DFT results

isotropic Eliashberg theory in PBEsol gives SrTl in Pm-3m an isotropic Eliashberg Tc of 0.9 K.

PBEsol predicts that La2CuSi3 in P-6m2 has an ω_log of 19.1 meV, a defect-free London length λL of 66 nm, a clean-limit coherence length of 425 nm, a superconducting gap variation over the Fermi surface of 62 % and a product λ⟨ω²⟩ of EPC constant and mean square phonon frequency of 307 meV².

derived from HSE06 and from r²SCAN's bands with HSE06's correction to the gap (with spin-orbit coupling) predicts that I-AuBr in I41/amd (temperature: 300, carriers: electrons, doping: 19) has a calculated band gap including spin-orbit coupling of 2.29 eV.

r²SCAN+rVV10 predicts that Tl4BaS3 in R-3m has a magnetic moment per atom of 0.00 μB/atom.

r2SCAN gives KPd2Si2 in I4/mmm a calculated energy gap of 0.00 eV.

r2SCAN gives Rh2GeAs in Pmn21 a r2SCAN logarithmically averaged phonon energy ħω_log of 15.0 meV and a r2SCAN-calculated λ × mean-squared phonon energy of 73 meV².

r²SCAN+rVV10 gives sodium hexafluorostannate(IV) (Na2SnF6) in I4/m a V/N of 17.4 Å³/atom.

r2SCAN predicts that TaSeS in R3m has a ΔHf of -1.07 eV per atom.

r2SCAN gives ScCuSi in P-62m a ρ(300 K) for 8 nm × 8 nm wire from r2SCAN of 36.6 μΩ-cm.

r2SCAN predicts that Nb2Be2Al in Fdd2 has a ΔHf of -0.30 eV per atom.

r2SCAN predicts that Sr5Mg6Hg4P10 in C2/m has a ΔHf of -0.90 eV per atom.

r²SCAN+rVV10 predicts that TiWO2(PO4)2 in P4/n has a calculated smallest direct gap of 3.31 eV.

r²SCAN+rVV10 gives BaCaNCl in R3m a V/N of 22.6 Å³/atom.

Experiment gives CrP (Pnma) a density of 5.484 g/cm³ (X-ray). r2SCAN predicts that chromium(III) phosphide (CrP) in P-6m2 has a ρ of 5.70 g/cm3, an energy relative to the most stable decomposition products of 180 meV/atom, an E_coh of 3.83 eV per atom and a total DOS at the Fermi energy of 0.47 per eV per atom.

DD-RSH-CAM gives Li2MgH4 in Imma an offset of the lowest direct gap above the band gap calculated with DD-RSH-CAM of 0.45 eV.

G₀W₀@r²SCAN gives aluminium thiophosphate (AlPS4) in P-42c a min. Eg^dir (G0W0, r2SCAN start) of 5.16 eV and a r2SCAN-based G0W0 direct–fundamental gap difference of 0.13 eV.